Relaxed structures from a DFT study of C substituting for Si at the metastable form of the coincidence interface of Si-terminated NiSi2(111) with O-terminated α-quartz SiO2(0001)

They can include metastable forms and reference structures, such as a clean host or a free molecule. Learned potentials proposed many of the starting structures, and made any amorphous part.

A slab (Ni37O48Si94, net moment 3.8 μB), relaxed in r2SCAN with the first 33 atoms held:
179
Lattice="9.52 3.2978 0 -7.616 6.5957 0 0 0 39.92" pbc="T T F"
Si -4.725 6.438 15.118
Si 0.007 7.894 15.111
Si -1.216 3.281 15.294
Si 3.422 4.505 15.457
O 3.299 1.285 15.722
O 0.062 6.481 15.89
O -1.65 4.631 16.091
O -0.281 2.346 16.247
O 0.057 9.114 16.187
O -5.008 5.403 16.331
O 2.869 5.795 16.277
O 3.897 3.492 16.68
Si -0.904 5.771 17.042
Si 3.814 1.872 17.183
Si 0.181 2.374 17.831
Si 2.185 5.782 17.799
Si 0.182 8.958 17.827
Si -5.48 5.61 17.904
Si 5.989 5.664 18.043
Ni -1.783 7.681 18.413
Ni 2.107 1.283 18.648
Ni 0.314 4.602 18.624
Ni 4.049 4.513 18.654
Ni 2.094 7.889 18.708
Ni -3.618 4.494 18.822
Ni 7.812 4.509 18.758
Si 5.904 3.304 19.25
Si 0.221 0.179 19.264
Si 2.149 3.438 19.348
Si -1.619 3.474 19.327
Si -3.626 6.698 19.329
Si 3.986 6.716 19.282
Si 0.19 6.78 19.31
O 2.365 9.02 6.498
O -2.158 7.375 6.635
O 0.922 4.12 6.865
O 5.605 5.746 6.886
O 2.719 2.308 7.579
O 7.406 3.975 7.666
O -0.723 0.842 8.048
Si 1.934 9.233 8.041
O 4.072 2.455 8.07
Si 1.761 3.573 8.132
Si -2.753 7.575 8.124
Si 6.478 5.286 8.164
O -3.747 6.403 8.603
O 0.893 8.161 8.636
O -2.022 3.09 8.765
O 2.733 4.646 8.855
O -6.347 6.036 9.07
O 0.669 3.001 9.189
O 5.407 4.818 9.291
O -1.659 7.824 9.291
Si -4.889 6.228 9.723
Si -0.811 3.178 9.826
Si -0.18 8.156 9.833
Si 3.93 4.666 9.938
O -0.829 4.641 10.504
O 7.41 2.97 10.629
O -4.492 4.939 10.628
O 2.664 0.953 10.652
O 3.83 3.35 10.873
O 3.707 5.947 10.898
O 0.282 7.019 10.882
O -1.077 2.084 10.987
Si 3.141 2.119 11.643
Si -0.282 5.693 11.584
Si 7.878 4.064 11.708
Si 4.318 7.217 11.661
O 3.103 8.005 12.361
O 1.823 2.607 12.46
O 0.938 5.093 12.478
O -1.552 6.087 12.5
O 4.266 1.53 12.644
O 9.081 3.497 12.616
O 6.615 4.412 12.677
O 5.368 6.722 12.803
Si 1.166 3.764 13.372
Si -2.432 7.058 13.414
Si 2.333 8.979 13.363
Si 5.896 5.463 13.666
O -0.311 3.441 13.963
O -3.429 6.055 14.234
O 1.32 8.035 14.207
O -6.096 6.474 14.271
O -1.409 7.941 14.332
O 4.643 4.796 14.465
O 2.167 3.958 14.63
O -2.6 2.599 14.845
Si -1.709 7.786 20.762
Si 2.13 1.242 20.898
Si 0.256 4.537 20.887
Si 4.04 4.473 20.884
Si 2.124 7.828 20.937
Si -3.534 4.55 21.002
Si 7.848 4.534 20.963
Ni 0.225 0.136 21.739
Ni 5.947 3.383 21.678
Ni -3.586 6.745 21.735
Ni 0.201 6.737 21.716
Ni 4.054 6.692 21.678
Ni -1.637 3.431 21.762
Ni 2.142 3.431 21.755
Si -5.484 5.616 22.432
Si 2.12 5.637 22.425
Si 5.958 5.598 22.434
Si 0.25 2.325 22.47
Si 4.041 2.326 22.453
Si -1.678 5.643 22.465
Si 0.226 8.919 22.457
Si 0.217 0.127 24.046
Si 2.141 3.427 24.039
Si 5.944 3.417 23.997
Si -3.577 6.736 24.023
Si 0.212 6.729 24.02
Si 4.042 6.72 24.004
Si -1.664 3.431 24.052
Ni 0.243 2.323 24.815
Ni 4.051 2.33 24.787
Ni -5.477 5.622 24.775
Ni -1.69 5.639 24.807
Ni 2.126 5.639 24.767
Ni 5.941 5.615 24.786
Ni 0.209 8.912 24.817
Si 0.219 4.536 25.532
Si 4.028 4.521 25.536
Si 2.138 7.831 25.549
Si 2.156 1.227 25.559
Si -3.579 4.521 25.575
Si 7.849 4.522 25.565
Si -1.693 7.824 25.615
Si 0.229 2.334 27.138
Si 4.059 2.322 27.125
Si -5.453 5.635 27.129
Si 2.131 5.646 27.102
Si 5.946 5.608 27.14
Si -1.701 5.655 27.144
Si 0.215 8.927 27.158
Ni 4.013 4.502 27.831
Ni 0.206 4.566 27.815
Ni 2.161 7.844 27.846
Ni 2.168 1.242 27.857
Ni -3.563 4.519 27.9
Ni 7.859 4.523 27.869
Ni -1.709 7.831 27.967
Si 4.049 6.693 28.643
Si 0.235 6.777 28.628
Si 0.259 0.15 28.68
Si -1.653 3.409 28.702
Si 2.07 3.471 28.677
Si 5.959 3.451 28.723
Si -3.583 6.688 28.813
Si 0.133 4.706 30.148
Si 2.202 1.377 30.165
Si 3.983 4.362 30.159
Si 2.189 7.845 30.204
Si -3.524 4.43 30.32
Si 7.936 4.513 30.324
Si -1.86 7.899 30.494
Ni 1.902 3.698 30.94
Ni 4.101 6.581 30.852
Ni -7.202 6.716 30.927
Ni 0.206 6.908 30.864
Ni -1.571 3.414 30.973
Ni 5.968 3.509 30.974
Ni -3.621 6.53 31.128
Ni 3.78 2.312 31.554
Si -1.543 5.659 31.811
Si 0.276 9.013 31.75
Si -5.474 5.303 31.861
Si 1.989 5.868 31.891
Si 6.023 5.586 31.992
Ni 3.948 4.642 32.382
Si 2.023 0.993 32.556
Si -0.023 4.033 32.89
Si -1.516 2.346 33.249
Si -0.25 0.301 33.282
Si 2.312 3.341 33.293
Si 3.653 6.74 33.365

A slab (CNi37O48Si93, net moment 3.8 μB), relaxed in r2SCAN with the first 33 atoms held:
179
Lattice="9.52 3.2978 0 -7.616 6.5957 0 0 0 39.92" pbc="T T F"
Si -4.725 6.438 15.118
Si 0.007 7.894 15.111
Si -1.216 3.281 15.294
Si 3.422 4.505 15.457
O 3.299 1.285 15.722
O 0.062 6.481 15.89
O -1.65 4.631 16.091
O -0.281 2.346 16.247
O 0.057 9.114 16.187
O -5.008 5.403 16.331
O 2.869 5.795 16.277
O 3.897 3.492 16.68
Si -0.904 5.771 17.042
Si 3.814 1.872 17.183
Si 0.181 2.374 17.831
Si 2.185 5.782 17.799
Si 0.182 8.958 17.827
Si -5.48 5.61 17.904
Si 5.989 5.664 18.043
Ni -1.783 7.681 18.413
Ni 2.107 1.283 18.648
Ni 0.314 4.602 18.624
Ni 4.049 4.513 18.654
Ni 2.094 7.889 18.708
Ni -3.618 4.494 18.822
Ni 7.812 4.509 18.758
Si 5.904 3.304 19.25
Si 0.221 0.179 19.264
Si 2.149 3.438 19.348
Si -1.619 3.474 19.327
Si -3.626 6.698 19.329
Si 3.986 6.716 19.282
Si 0.19 6.78 19.31
O 2.369 9.024 6.499
O -2.163 7.373 6.633
O 0.918 4.12 6.867
O 5.606 5.747 6.884
O 2.716 2.307 7.579
O 7.407 3.977 7.664
O -0.723 0.845 8.048
Si 1.934 9.235 8.041
O 4.07 2.455 8.069
Si 1.759 3.573 8.132
Si -2.755 7.574 8.122
Si 6.479 5.287 8.163
O -3.749 6.403 8.602
O 0.891 8.163 8.633
O -2.022 3.091 8.764
O 2.733 4.646 8.853
O -6.349 6.036 9.073
O 0.669 3.002 9.192
O 5.406 4.818 9.289
O -1.66 7.823 9.287
Si -4.889 6.228 9.724
Si -0.812 3.176 9.827
Si -0.181 8.155 9.83
Si 3.93 4.666 9.936
O -0.832 4.638 10.508
O 7.407 2.966 10.63
O -4.492 4.937 10.628
O 2.664 0.952 10.654
O 3.831 3.348 10.87
O 3.707 5.946 10.897
O 0.283 7.015 10.875
O -1.078 2.08 10.985
Si 3.14 2.12 11.643
Si -0.283 5.693 11.583
Si 7.877 4.061 11.708
Si 4.319 7.215 11.66
O 3.105 8.002 12.363
O 1.821 2.611 12.457
O 0.936 5.096 12.48
O -1.554 6.093 12.496
O 4.263 1.534 12.648
O 9.082 3.494 12.613
O 6.617 4.409 12.679
O 5.371 6.719 12.801
Si 1.165 3.766 13.372
Si -2.433 7.061 13.414
Si 2.334 8.977 13.363
Si 5.896 5.461 13.666
O -0.311 3.441 13.963
O -3.429 6.056 14.233
O 1.32 8.035 14.207
O -6.096 6.474 14.271
O -1.41 7.941 14.333
O 4.644 4.796 14.465
O 2.167 3.958 14.629
O -2.6 2.599 14.846
Si -1.716 7.779 20.762
Si 2.133 1.245 20.898
Si 0.258 4.532 20.885
Si 4.039 4.472 20.884
Si 2.121 7.83 20.936
Si -3.538 4.547 21.003
Si 7.842 4.527 20.963
Ni 0.227 0.141 21.733
Ni 5.939 3.371 21.678
Ni -3.591 6.738 21.749
Ni 0.199 6.732 21.707
Ni 4.046 6.693 21.679
Ni -1.635 3.425 21.752
Ni 2.146 3.435 21.763
Si -5.491 5.615 22.442
Si 2.114 5.639 22.434
Si 5.955 5.595 22.414
Si 0.229 8.915 22.443
Si 0.255 2.327 22.471
Si 4.035 2.319 22.468
Si -1.677 5.636 22.459
Si 0.223 0.133 24.04
Si -1.659 3.422 24.041
Si 2.145 3.433 24.046
Si 5.934 3.4 23.995
Si -3.586 6.722 24.038
Si 0.207 6.725 24.012
Si 4.031 6.718 24.005
Ni 5.938 5.605 24.744
Ni 0.255 2.332 24.817
Ni 4.04 2.312 24.816
Ni -5.494 5.615 24.796
Ni -1.685 5.622 24.799
Ni 2.113 5.654 24.786
Ni 0.219 8.912 24.785
Si -3.582 4.507 25.546
Si 4.022 4.523 25.508
Si 7.854 4.523 25.528
Si 2.143 1.217 25.598
Si 0.221 4.536 25.568
Si -1.677 7.812 25.587
Si 2.123 7.837 25.589
Si 0.254 2.333 27.148
Si -1.685 5.63 27.135
Si 5.94 5.603 27.089
Si 2.112 5.656 27.132
Si 0.234 8.915 27.128
Si 4.04 2.299 27.153
Si -5.47 5.629 27.153
Ni 4.004 4.508 27.779
Ni 7.865 4.523 27.806
Ni 2.149 1.216 27.93
Ni -3.565 4.492 27.851
Ni 0.216 4.558 27.876
Ni -1.668 7.805 27.907
Ni 2.135 7.859 27.918
Si 5.942 3.442 28.599
Si 4.038 6.692 28.625
Si -1.661 3.406 28.681
Si 2.097 3.428 28.714
Si -3.567 6.679 28.735
Si 0.232 6.754 28.724
Si 0.242 0.166 28.759
Si 3.996 4.43 30.097
Si -3.564 4.433 30.247
Si 7.912 4.519 30.18
Si 0.184 4.641 30.257
Si 2.165 7.901 30.315
Si 2.232 1.29 30.368
Si -1.739 7.841 30.368
Ni 6.01 3.534 30.805
Ni 4.063 6.635 30.846
Ni -1.63 3.389 30.938
Ni 1.99 3.594 30.986
Ni -3.576 6.52 31.002
Ni 0.227 6.85 30.999
Ni 0.316 0.239 31.076
Ni 4.061 2.334 31.188
Si 0.2 9.039 31.734
Si -1.611 5.627 31.795
Si -5.475 5.494 31.852
Si 5.897 5.56 31.901
Si 2.032 5.806 31.899
Ni 3.911 4.59 32.363
Si 0.83 2.176 32.554
C -2.07 2.446 32.817
Si 3.059 2.623 33.091
Si -0.914 3.792 33.207
Si 8.47 4.163 33.267
Si 3.784 6.778 33.283

A slab (CNi37O48Si93, net moment 3.8 μB), relaxed in r2SCAN with the first 33 atoms held:
179
Lattice="9.52 3.2978 0 -7.616 6.5957 0 0 0 39.92" pbc="T T F"
Si -4.725 6.438 15.118
Si 0.007 7.894 15.111
Si -1.216 3.281 15.294
Si 3.422 4.505 15.457
O 3.299 1.285 15.722
O 0.062 6.481 15.89
O -1.65 4.631 16.091
O -0.281 2.346 16.247
O 0.057 9.114 16.187
O -5.008 5.403 16.331
O 2.869 5.795 16.277
O 3.897 3.492 16.68
Si -0.904 5.771 17.042
Si 3.814 1.872 17.183
Si 0.181 2.374 17.831
Si 2.185 5.782 17.799
Si 0.182 8.958 17.827
Si -5.48 5.61 17.904
Si 5.989 5.664 18.043
Ni -1.783 7.681 18.413
Ni 2.107 1.283 18.648
Ni 0.314 4.602 18.624
Ni 4.049 4.513 18.654
Ni 2.094 7.889 18.708
Ni -3.618 4.494 18.822
Ni 7.812 4.509 18.758
Si 5.904 3.304 19.25
Si 0.221 0.179 19.264
Si 2.149 3.438 19.348
Si -1.619 3.474 19.327
Si -3.626 6.698 19.329
Si 3.986 6.716 19.282
Si 0.19 6.78 19.31
O 2.37 9.024 6.499
O -2.165 7.372 6.632
O 0.917 4.118 6.867
O 5.606 5.747 6.882
O 2.715 2.306 7.58
O 7.406 3.977 7.663
O -0.724 0.844 8.048
Si 1.934 9.235 8.041
O 4.07 2.454 8.068
Si 1.758 3.572 8.132
Si -2.756 7.573 8.121
Si 6.478 5.286 8.162
O -3.751 6.403 8.602
O 0.89 8.162 8.631
O -2.022 3.09 8.763
O 2.732 4.645 8.853
O -6.351 6.036 9.073
O 0.668 3.001 9.193
O 5.405 4.817 9.287
O -1.66 7.821 9.286
Si -4.891 6.227 9.724
Si -0.813 3.175 9.828
Si -0.181 8.153 9.829
Si 3.929 4.664 9.935
O -0.833 4.637 10.509
O 7.406 2.964 10.629
O -4.494 4.936 10.627
O 2.663 0.95 10.655
O 3.831 3.346 10.868
O 3.707 5.943 10.897
O 0.284 7.014 10.873
O -1.081 2.079 10.984
Si 3.14 2.12 11.643
Si -0.283 5.693 11.583
Si 7.878 4.058 11.707
Si 4.32 7.212 11.66
O 3.108 7.996 12.368
O 1.821 2.612 12.456
O 0.936 5.097 12.481
O -1.554 6.095 12.495
O 4.262 1.535 12.649
O 9.087 3.491 12.607
O 6.62 4.403 12.682
O 5.376 6.715 12.798
Si 1.165 3.766 13.372
Si -2.433 7.061 13.414
Si 2.335 8.976 13.363
Si 5.898 5.458 13.666
O -0.311 3.441 13.963
O -3.429 6.056 14.233
O 1.319 8.036 14.206
O -6.095 6.474 14.27
O -1.41 7.941 14.334
O 4.644 4.796 14.465
O 2.167 3.958 14.629
O -2.599 2.598 14.846
Si -1.712 7.782 20.762
Si 2.132 1.242 20.899
Si 0.256 4.537 20.886
Si 4.038 4.47 20.884
Si 2.12 7.829 20.935
Si 7.847 4.531 20.962
Si -3.539 4.551 21.002
Ni 0.227 0.138 21.737
Ni -1.638 3.432 21.749
Ni 5.946 3.376 21.673
Ni -3.588 6.743 21.75
Ni 0.198 6.736 21.719
Ni 4.046 6.69 21.672
Ni 2.14 3.432 21.759
Si -5.487 5.61 22.434
Si 2.115 5.637 22.431
Si 5.956 5.597 22.416
Si 0.246 2.327 22.467
Si 4.039 2.328 22.459
Si -1.678 5.638 22.471
Si 0.229 8.919 22.453
Si 0.23 0.128 24.043
Si -1.665 3.432 24.038
Si 2.136 3.43 24.043
Si 5.947 3.408 23.991
Si -3.579 6.735 24.04
Si 0.206 6.73 24.024
Si 4.035 6.711 23.995
Ni 5.941 5.607 24.746
Ni 0.234 2.329 24.809
Ni 4.046 2.339 24.8
Ni -5.475 5.601 24.782
Ni -1.69 5.628 24.822
Ni 2.114 5.642 24.776
Ni 0.227 8.921 24.809
Si 2.14 1.216 25.537
Si 4.027 4.541 25.529
Si -3.579 4.496 25.573
Si 0.221 4.533 25.561
Si 7.84 4.529 25.559
Si -1.679 7.828 25.587
Si 2.134 7.827 25.575
Si 0.224 2.331 27.133
Si 4.044 2.337 27.125
Si -5.463 5.601 27.136
Si 5.933 5.608 27.097
Si 2.116 5.657 27.118
Si -1.689 5.64 27.154
Si 0.228 8.929 27.152
Ni 2.15 1.214 27.822
Ni 4.009 4.547 27.82
Ni -3.564 4.472 27.901
Ni 7.834 4.537 27.867
Ni 0.218 4.552 27.867
Ni -1.686 7.846 27.91
Ni 2.149 7.841 27.897
Si 2.112 3.415 28.637
Si 0.232 0.155 28.672
Si -1.645 3.411 28.746
Si 5.92 3.461 28.672
Si -3.578 6.692 28.653
Si 0.225 6.765 28.683
Si 4.021 6.711 28.756
Si 3.945 4.459 30.134
Si 2.205 1.203 30.195
Si 0.225 4.619 30.216
Si -3.523 4.398 30.301
Si 7.811 4.557 30.273
Si 2.147 7.851 30.299
Si -1.811 7.872 30.362
Ni 0.215 0.204 30.89
Ni 1.996 3.423 30.879
Ni 5.899 3.52 30.913
Ni -3.604 6.545 30.888
Ni 0.226 6.806 30.938
Ni 4.035 6.757 31.031
Ni -1.548 3.442 31.063
Ni 3.936 2.253 31.606
Si -1.658 5.7 31.702
Si 0.116 8.941 31.678
Si -5.521 5.639 31.77
Si 6.014 5.661 31.907
Si 1.838 5.522 32.071
Ni 3.954 4.681 32.318
Si 0.346 3.687 32.741
Si 1.94 1.925 32.817
C -6.5 6.85 32.794
Si 8.854 3.749 33.111
Si -1.661 2.636 33.477
Si 3.788 3.011 33.707
